Calculated properties

Crystal & Symmetry & Case & Method & Remark & Result \\
\hline
dissociation of an isolated MoOCl(NH$_{2}$) molecule into MoCl(NH$_{2}$) and O⁻ upon capture of a free electron & - & - & r2SCAN-D4//ωB97X-D3(BJ) & not checked against measurements; a ground state's spin is unsure & thermochemical threshold energy at 0 K 5.13 eV \\
monoclinic HfO$_{2}$ & P2$_{1}$/c & Y-H pair (Y$_\text{Hf}$–H$_\text{i}$), q = 0 & r²SCAN & such values missed their lab check & initial-state O 1s binding-energy shift from the perfect crystal (one atom 3.1 Å from the defect's centre) -0.01 eV; initial-state O 1s binding-energy shift from the perfect crystal (one atom 3.2 Å from the defect's centre) 0.14 eV; initial-state O 1s binding-energy shift from the perfect crystal (one atom 3.3 Å from the defect's centre) -0.21 eV; initial-state O 1s binding-energy shift from the perfect crystal (one atom 3.5 Å from the defect's centre) -0.11 eV; initial-state O 1s binding-energy shift from the perfect crystal (one atom 3.6 Å from the defect's centre) -0.02 eV; initial-state O 1s binding-energy shift from the perfect crystal (one atom 4.6 Å from the defect's centre) 0.17 eV \\
the reaction Ti(N(CH3)2)4* → Ti(N(CH3)2)3* + N(CH3)2* on Al-terminated γ-TiAl(110) & - & - & RPBE//rev-vdW-DF2 & the reactant is unbound in this method, so this means little & activation barrier from the adsorbed reactant 0.29 eV \\
free pair of neutral potassium and strontium atoms & - & projectile: K, target: Sr at rest, energy: lab frame, scattering: classical, potential: repulsive part, state: lowest found & scalar-relativistic r2SCAN & not checked against measurements & nuclear stopping cross section (at 145 eV) 279 eV Å²; nuclear stopping cross section (at 434 eV) 477 eV Å²; nuclear stopping cross section (at 1446 eV) 764 eV Å²; nuclear stopping cross section (at 4339 eV) 1100 eV Å² \\
Mo-doped ZnO (P63mc, 2.78% of Zn sites substituted, 1.2×10²¹ cm⁻³) & - & ordered neutral dopants, r2SCAN lattice parameters of the pristine host, site symmetry 3m, spin-orbit coupling neglected & LAK on r2SCAN geometries & not checked against measurements & dopant scattering potential for electrons (rms matrix element times cell volume, between states 0.60 Å⁻¹ apart and 1.05 eV from the band edge) 16 eV Å³ \\
Zn5/H-Si(111), with one H on every top Si atom & - & adsorbed without reacting with the surface & r2SCAN+rVV10 & this method missed its lab check; the flat form isn't level & energy of the heaped or upright form less the flat-lying form -0.17 eV \\
bare W(110) & - & tetrakis(dimethylamido)molybdenum adsorbed on a full inhibitor layer of bis(dimethylamino)dimethylsilane (bound by SiMe2(NMe2)2 → SiC4H12N* + C2H6N*; 1.3 per nm²), less one molecule per cell,, 1.48 nm² cell & r2SCAN+rVV10 & the inhibitors move aside, over an unknown barrier & shortest distance from the molecule's N to the surface's W 2.17 Å; shortest distance from the molecule's Mo to the surface's W 2.70 Å; height of the precursor's Mo above the undisturbed layer's top heavy atom -1.3 Å; net Bader charge of the adsorbed molecule -0.97 e \\
the gas-phase ion-pair formation e⁻ + Ir(CO)(PF3) → Ir(CO)⁺ + PF3⁻ + e⁻ & - & - & r2SCAN-D4//ωB97X-D3(BJ) & not checked against measurements & thermochemical threshold energy at 0 K 10.85 eV \\